Calculated properties

Calculations on B20 CoSi (P2_13) with PBE0 yield a computed band-gap energy of 0.45 eV.
With DFT-PBE, we obtain for PbGeO3 (R32) an electron effective mass m* of 0.58 mₑ.
With rSCAN, we obtain for BP (P-6m2) (remark: doubtful: it includes the strain energy of another functional's geometry) an energy relative to wurtzite of 1450 meV per atom.
Calculations on SnGe3O8 (Immm) (+2.4% uniaxial strain along [010]) with HSE06@PBE yield a computed band-gap energy of 2.87 eV.
Calculations on intermetallic CeZn5 (P6/mmm) with RPBE+D3 yield a total magnetic moment per atom of 0.13 μB/atom.
With vdW-DF2, we obtain for SbNbTe4 (P-6m2) a N(E) within ~0.2 eV of EF of 0.908 states/eV per atom.
With r2SCAN+SOC, we obtain for intermetallic ZrTa (Cmmm) a formation energy from the elements of 0.19 eV/atom.
With DFT-PBEsol, we obtain for Sb6C5O5 (Cm) (remark: doubtful: the gap is so narrow that the bands may be inverted) an electron effective mass m* of 0.40 mₑ.
Calculations on HfTaC2 (hafnium tantalum carbide) (P4/mmm) (on the lattice of TiTaC2) with DFT-r2SCAN yield a Debye characteristic temperature from elastic data of 646.1 K.
Calculations on L10 CoPt (P4/mmm) with vdW-DF yield a computed band-gap energy of 0.00 eV. Experimentally, CoPt (phase not stated) has a band gap of 0 eV (metallic, no gap).
Calculations on Ba2LaFe3O9 (barium lanthanum iron oxide) (P-3m1) (+2% uniaxial strain along [11-20]) with DFT (LDA) yield an atomic volume of 11.3 A^3/atom.
With HSE06@PBE, we obtain for SrAl2HfO6 (strontium aluminum hafnium oxide) (P-3m1) a computed band-gap energy of 4.51 eV.
With DFT-PBE, we obtain for Cd2HgTe3 (cadmium mercury telluride) (I-4m2) an elastic modulus C44 of 18.38 GPa, a Poisson's ratio from the Hill-averaged bulk and shear moduli of 0.332, a polycrystalline longitudinal sound velocity of 2.930 km s⁻¹, an isotropic aggregate VS of 1.468 km s⁻¹ and a Debye characteristic temperature from elastic data of 148.3 K.
Calculations on Na4H3F (Pm-3m) (-1% uniaxial strain along [110]) with DFT-PBE yield a computed min. direct gap of 4.727 eV.
With DFT-PBEsol, we obtain for intermetallic RuIr (R-3m) an a of 2.684 Å, a c-axis length of 13.16 Å, a ρ of 17.80 g cm⁻³ and a mean NN distance of 2.684 Å.
With DFT (LDA), we obtain for ZrPCl (P3m1) (remark: doubtful) an electron effective mass m* of 1.07 mₑ.